First-principles data

[DFT-r2SCAN] Zn₉Rh₂La in I4₁/amd: ⟨q_Bader⟩(La) = 1.49 e, ⟨q_Bader⟩(Rh) = -0.91 e, ⟨q_Bader⟩(Zn) = 0.04 e
[r2SCAN+rVV10] UCuLiTe₃ in P2₁/m: ⟨q_Bader⟩(Li) = 0.89 e, ⟨q_Bader⟩(Cu) = 0.11 e, ⟨q_Bader⟩(U) = 1.71 e, ⟨q_Bader⟩(Te) = -0.90 e
[DFT-r2SCAN] Ti4CAs2P in P-3m1: ⟨q_Bader⟩(Ti) = 1.54 e, ⟨q_Bader⟩(C) = -2.00 e, ⟨q_Bader⟩(As) = -1.27 e, ⟨q_Bader⟩(P) = -1.62 e
[DFT-r2SCAN] Ca2Ni4PtAs3 in P-4m2: ⟨q_Bader⟩(Ca) = 1.41 e, ⟨q_Bader⟩(Ni) = -0.07 e, ⟨q_Bader⟩(Pt) = -0.81 e, ⟨q_Bader⟩(As) = -0.58 e
[DFT-r2SCAN] Ca₉Ge₃N₂ in P3̄m1: ⟨q_Bader⟩(Ca) = 1.30 e, ⟨q_Bader⟩(Ge) = -2.40 e, ⟨q_Bader⟩(N) = -2.02 e
[r2SCAN+U] BaCaVF6 in P-31c: ⟨q_Bader⟩(Ba) = 1.76 e, ⟨q_Bader⟩(Ca) = 1.67 e, ⟨q_Bader⟩(V) = 1.61 e, ⟨q_Bader⟩(F) = -0.84 e
[DFT-r2SCAN] NiIrSb in P4/nmm: ⟨q_Bader⟩(Ni) = -0.01 e, ⟨q_Bader⟩(Ir) = -0.56 e, ⟨q_Bader⟩(Sb) = 0.57 e
[r2SCAN+U] Ti2Sn(PO4)3 in R-3c: ⟨q_Bader⟩(Ti) = 2.36 e, ⟨q_Bader⟩(Sn) = 1.60 e, ⟨q_Bader⟩(P) = 3.90 e, ⟨q_Bader⟩(O) = -1.50 e
[r2SCAN+U] CrMgBO₄ in Pnma: ⟨q_Bader⟩(Mg) = 1.77 e, ⟨q_Bader⟩(Cr) = 1.85 e, ⟨q_Bader⟩(B) = 2.42 e, ⟨q_Bader⟩(O) = -1.51 e
[r2SCAN+U] RhFeF₆ in P3̄1c: ⟨q_Bader⟩(Fe) = 2.15 e, ⟨q_Bader⟩(Rh) = 1.76 e, ⟨q_Bader⟩(F) = -0.65 e
[DFT-r2SCAN] GaOF in P4₁2₁2: ⟨q_Bader⟩(Ga) = 2.07 e, ⟨q_Bader⟩(O) = -1.29 e, ⟨q_Bader⟩(F) = -0.78 e
[DFT-r2SCAN] Zn₈AuY₃ in R3m: ⟨q_Bader⟩(Y) = 1.52 e, ⟨q_Bader⟩(Au) = -0.97 e, ⟨q_Bader⟩(Zn) = -0.45 e
[r2SCAN+rVV10] ThAlRbTe₄ in P2₁/m: ⟨q_Bader⟩(Rb) = 0.82 e, ⟨q_Bader⟩(Al) = 2.01 e, ⟨q_Bader⟩(Th) = 2.06 e, ⟨q_Bader⟩(Te) = -1.22 e
[DFT-r2SCAN] AuRhLa in P2₁/c: ⟨q_Bader⟩(La) = 1.47 e, ⟨q_Bader⟩(Rh) = -0.80 e, ⟨q_Bader⟩(Au) = -0.66 e
[DFT-r2SCAN] Rh₂Ni₃Ti₄ in C2/m: ⟨q_Bader⟩(Ti) = 1.34 e, ⟨q_Bader⟩(Ni) = -0.83 e, ⟨q_Bader⟩(Rh) = -1.44 e
[DFT-r2SCAN] pyroxene-type GaBiO₃: ⟨q_Bader⟩(Bi) = 1.96 e, ⟨q_Bader⟩(Ga) = 1.95 e, ⟨q_Bader⟩(O) = -1.30 e